YPd (space group No. 63), [010] axis strained uniaxially by -2.4% / r²SCAN / a 3.749 angstrom / unit cell dimension b 10.21 angstrom / c-axis length 4.632 angstrom / volumetric mass density 7.319 g/cm³ / mean nearest-neighbour distance 2.838 angstrom / minimum first-shell distance around Pd 2.838 angstrom